Bi<sub>3</sub>SbO<sub>6</sub> (space group Pc); DFT-r2SCAN; calculated band gap: 2.23 eV
ordered BaIn<sub>3.5</sub>Al<sub>0.5</sub> (space group P-4m2); DFT-r2SCAN; density of states within about 0.4 eV of the Fermi level: 0.273 states/eV per atom
CsCdCl<sub>2</sub>Br (space group P4/mmm), neutral Va<sub>Cl</sub>, 40-atom cell, μ<sub>i</sub> = μ<sub>i</sub>(pure element); DFT-r2SCAN (remark: doubtful); formation energy: 3.02 eV
(110)-oriented HfNbMn<sub>2</sub> surface (space group Fm-3m), 4.3 Å thick film; HISS; calculated band gap: 0.00 eV
SrRh<sub>2</sub>Sn<sub>2</sub> (space group I4/mmm); DFT-PBEsol (remark: without LO-TO splitting); highest zone-center phonon: 228 cm⁻¹
Ta4BiS7 (space group Cm), middle pair; HSE12s (remark: doubtful: it includes the strain energy of another functional's geometry); interaction energy of the pair (negative for attraction): 0.068 eV
Cd6SSe5 (space group Cmmm), neutral H interstitial, 24-atom cell, from the pure elements; LAK (remark: doubtful: it includes the strain energy of another functional's geometry); formation energy: 0.97 eV
MgScNiCu (space group F-43m), neutral Va<sub>Cu</sub>, calculated in a cell of 32 atoms; DFT-HSE06; density of states within about 0.4 eV of the Fermi level: 0.534 states/eV per atom
Sc4InAlN6 (space group Pmm2), Pb substituting for In, 1 in 4; DFT-HSE06; calculated widest gap near the Fermi level: 1.617 eV; calculated gap between filled and empty levels: 0.000 eV
(100)-oriented Mg<sub>2</sub>AgAlS<sub>4</sub> surface (space group I-42m), 5.7 Å thick film; HSE12s; calculated smallest direct gap: 2.652 eV
Mg3La4Zn (space group P4/mmm), neutral Zn-on-La antisite (14-fold site), 32-atom cell, from the pure elements; DFT-PBEsol; formation energy: 0.76 eV
Ca2LaAl9 (space group R-3m); vdW-DF3-opt2; density of states within about 0.4 eV of the Fermi level: 0.442 states/eV per atom
Nb<sub>8</sub>Pd (space group I4/mmm); MACE-MPA-0 (machine-learned potential); formation energy: -0.08 eV per atom
(11-20)-oriented Hf<sub>4</sub>GePN<sub>2</sub> surface (space group P-6m2), 4.9 Å thick film; v2-sregTM; work function: 3.64 eV
BSe (boron monoselenide), neutral B<sub>Se</sub> in a sheet, calculated in a cell of 36 atoms; TM (remark: doubtful); work function: 5.63 eV
NbSn<sub>4</sub>S<sub>8</sub>Se<sub>2</sub> (space group P-3m1); rVV10; density of states within about 0.4 eV of the Fermi level: 0.220 states/eV per atom
Na2RhF6 (space group P-31m), neutral F interstitial, 27-atom cell; DFT-r2SCAN; largest shift of a host atom: 1.471 Å
Ru<sub>4</sub>FeGa<sub>5</sub> (space group P4/mmm); MACE-MPA-0 (machine-learned potential); shear modulus (Hill average): 73.45 GPa; Young's modulus (Hill average): 190.3 GPa; elastic constant C11: 243.2 GPa; elastic constant C12: 112.6 GPa; elastic constant C13: 113.8 GPa; elastic constant C33: 229.0 GPa
Al<sub>13</sub>Ge<sub>2</sub>P<sub>10</sub>Sb<sub>5</sub> (space group P1), mid pair; DFT-r2SCAN; interaction energy of the pair (negative for attraction): -0.239 eV
MgCd<sub>4</sub>Zn<sub>3</sub>S<sub>8</sub> (space group Cm); DFT (LDA); calculated widest gap near the Fermi level: 1.216 eV; calculated gap between filled and empty levels: 1.216 eV
TaGaOCl4 (space group C2), 2D sheet, 2 layers thick; DFT-PBEsol; hole mass (harmonic mean over directions): 0.632 m_e
KPbF<sub>2</sub>Br (space group Cmcm); PET-MAD-S 1.6 (machine-learned potential); lowest optical phonon at the zone centre (negative if imaginary): 48.70 cm⁻¹
CePd2Si2, slab cut parallel to the (100) plane, approximately 8 Å thick, with La on the outermost Ce sites; DFT-HSE06; magnetic moment: 0.11 μB per atom
CoO8Cl2, sheet; DFT-PBEsol; electron affinity: 6.46 eV